## polar orthorhombic (Pca21) Hf0.5Zr0.5O2 with V on 12.5% of the cation sites and compensating vacancies on 3.12% of the cation sites, stress-free, one quasi-random Zr14Hf13V4O64 cell, lowest unconstrained path found for polarization reversal in 32 formula units
r2SCAN meta-GGA results
remark: not checked against measurements
ΔEsw (switching barrier): 36.4 meV per formula unit

## polar orthorhombic (Pca21) ZrO2 with Ce on 6.25% of the cation sites, (001)-oriented film at 0% epitaxial strain, biaxial, one Zr30Ce2O64 special quasirandom structure, uniform switching through the t-phase
DFT-LDA results
remark: not checked against measurements
ΔEsw (switching barrier): 30.0 meV per formula unit
ΔE(reversed − initial), same dopant site occupancy: 2.5 meV per formula unit
c-axis spontaneous polarization, half the polarization change on switching: 53.1 μC/cm²

## wurtzite-type AlN with indium substituted on 8.33% of the cation sites, (0001) film, equibiaxial strain +1%, one SQS realization (Al44In4N48), lowest unconstrained path found for polarization switching in 48 f.u.
r²SCAN+rVV10 results
remark: not checked against measurements
ΔEsw (switching barrier): 89.3 meV per formula unit

## O-deficient orthorhombic Pca2_1 ZrO2 with uncompensated vacancies on 1.56% of the O sites, Zr32O63 cell at zero stress, coherent polarization reversal via the tetragonal structure
r²SCAN+rVV10 results
remark: not checked against measurements
ΔEsw (switching barrier): 41.3 meV per formula unit
ΔE(reversed − initial), same dopant site occupancy: 0.1 meV per formula unit
c-axis spontaneous polarization, half the polarization change on switching: 54.7 μC/cm²

## wurtzite-type AlN with yttrium substituted on 16.7% of the cation sites, (0001) film, equibiaxial strain -2%, one SQS realization (Al40Y8N48), lowest unconstrained path found for polarization switching in 48 f.u.
r²SCAN+rVV10 results
remark: not checked against measurements
ΔEsw (switching barrier): 64.7 meV per formula unit

## polar orthorhombic (Pca21) HfO2 with Mg on 3.12% of the cation sites and compensating vacancies on 1.56% of the O sites, (111) film at -2% biaxial strain, one quasi-random Hf31MgO63 cell, uniform polarization reversal with oxygen crossing the cation planes, through Pbcm
DFT (PBEsol) results
remark: not checked against measurements
ΔEsw (switching barrier): 149.2 meV per formula unit
ΔE(reversed − initial), same dopant site occupancy: 0.7 meV per formula unit
c-axis spontaneous polarization, half the polarization change on switching: 65.2 μC/cm²

## O-deficient orthorhombic Pca2_1 ZrO2 with uncompensated vacancies on 6.25% of the O sites, zero stress, Zr32O60 supercell, homogeneous switching via Pbcm with O atoms crossing the cation planes
r2SCAN meta-GGA results
remark: not checked against measurements
ΔEsw (switching barrier): 102.6 meV per formula unit
ΔE(reversed − initial), same dopant site occupancy: 3.0 meV per formula unit
c-axis spontaneous polarization, half the polarization change on switching: 64.3 μC/cm²

## wurtzite-type GaN with lanthanum substituted on 16.7% of the cation sites, (0001) film, equibiaxial strain -1%, one SQS realization (Ga40La8N48), lowest unconstrained path found for polarization switching in 48 f.u.
HSE06 on r²SCAN+rVV10 geometries results
remark: not checked against measurements
ΔEsw (switching barrier): 70.0 meV per formula unit